{"compound": "Ge2SiP3", "space_group": "Cm, No. 8", "method": "PBE+D3(BJ)", "length of lattice vector a [Å]": 14.60, "b [Å]": 3.624, "lattice parameter c [Å]": 8.978, "density ρ [g/cm^3]": 3.774, "average nearest-neighbor distance [Å]": 2.325, "lattice angle β of the conventional cell [deg]": 99.35}
{"compound": "Sn2Si4C5Ge", "space_group": "Cm", "method": "r²SCAN", "length of lattice vector a [Å]": 17.34, "b [Å]": 3.343, "lattice parameter c [Å]": 5.946, "density ρ [g/cm^3]": 4.925, "average nearest-neighbor distance [Å]": 1.977, "lattice angle β of the conventional cell [deg]": 109.4}
{"compound": "AlTi2C MAX phase", "system": "substitutional Ge on the Al site (Ge(Al)), 25% Ge doping", "method": "PBEsol", "length of lattice vector a [Å]": 3.044, "lattice parameter c [Å]": 13.44, "mean dopant–neighbour distance over the 12 closest atoms [Å]": 2.885, "relative change in volume per atom [%]": -1.161}
{"compound": "wurtzite GaN", "space_group": "P63mc", "method": "PBEsol", "length of lattice vector a [Å]": 3.182, "lattice parameter c [Å]": 5.184, "density ρ [g/cm^3]": 6.120, "average nearest-neighbor distance [Å]": 1.945, "average distance from Ga to its 4 nearest neighbors [Å]": 1.947, "measured": "a = 3.189, c = 5.186 Å (300 K), density 6.07 g/cm³ (hexagonal)"}
{"compound": "In2Ga3As5", "space_group": "R3m", "system": "Si substituting for As (site 3 of 5), 20% Si", "method": "PBEsol", "length of lattice vector a [Å]": 4.075, "lattice parameter c [Å]": 51.26, "mean dopant–neighbour distance over the 4 closest atoms [Å]": 2.545, "relative change in volume per atom [%]": -1.155}
{"compound": "GaK3O3", "space_group": "C2/m, No. 12", "method": "PBEsol", "length of lattice vector a [Å]": 7.069, "b [Å]": 11.02, "lattice parameter c [Å]": 6.435}
{"compound": "ZrMoSe2Te2", "space_group": "Pm", "method": "r2SCAN+rVV10", "length of lattice vector a [Å]": 6.452, "b [Å]": 3.257, "lattice parameter c [Å]": 7.537}
{"compound": "hcp Cd", "space_group": "P63/mmc", "system": "Sn substituting for Cd, under +2% of biaxial strain in the (0001) plane, 1 in 36", "method": "PBE", "length of lattice vector a [Å]": 3.096, "lattice parameter c [Å]": 5.304, "mean dopant–neighbour distance over the 12 closest atoms [Å]": 3.189, "relative change in volume per atom [%]": 1.536}